Calculated properties

O_N in Ba1 N1 Pd1 in P4₂/mmc, No. 131 (1 of 8 replaced) was studied in DFT-PBEsol, where its substitution energy equals -2.67 eV.
Within TM, N_C (next to 3 Hf and 3 W) in C5 Hf2 Nb2 W1 in R3m, No. 160 (1 of 20 replaced) (remark: doubtful: it includes the strain energy of another functional's geometry) is found to have a substitution energy of -1.19 eV.
P_O (site 2 of 3) in Ba2 O5 Sc2 in Pbam, No. 55 (1 of 20 replaced) was studied in hybrid DFT (HSE06), where its substitution energy equals 6.39 eV.
In_Zn (next to 4 Au, 4 Ir and 6 Zn) in Au1 Ir2 Zn3 in P4/mmm, No. 123 (1 of 12 replaced) was studied in optB88-vdW (remark: doubtful: it includes the strain energy of another functional's geometry), where its substitution energy equals 0.57 eV.
Y_Nb in D022 NbPd₃ in I4/mmm, No. 139 (1 of 9 replaced) was studied in PET-MAD-S 1.6 (machine-learned potential), where its substitution energy equals -1.70 eV.
Within hybrid DFT (HSE06), Te_I in Ac3 I1 O4 in P4/mmm, No. 123 (1 of 4 replaced) is found to have a substitution energy of 2.33 eV.
Within hybrid DFT (HSE06), Cl_N (site 2 of 2) in Al8 C3 N4 in R3̄m, No. 166 (1 of 12 replaced) is found to have a substitution energy of 5.30 eV.
Within SOGGA, Sn substituting for As (4-fold site) in Ba3PAs in Cmmm (1 in 6) (remark: doubtful: it includes the strain energy of another functional's geometry) is found to have a substitution energy of 1.36 eV.